DFT results

When ZnGa3 (space group P-6m2) (on the lattice of ZnAl3) is calculated with LDA, the density of states within about 0.2 eV of the Fermi energy is 0.331 states/eV per atom and the average Fermi velocity is 12.49 10⁵ m/s.

When WCo$_{2}$GeSi$_{2}$ (space group No. 99) is calculated with LDA+SOC, the density of states within about 0.2 eV of the Fermi energy is 0.669 states/eV per atom.